First-principles data

Q: What does LDA give for Ge in −3% strained Si(001) in the presence of Sb (Δμ = −0.57 eV)?
A: The surface energy γ is 1.12 J/m^2, the clearing chemical potential is -0.830 eV and the distance to the nearest phase boundary is 0.26 eV.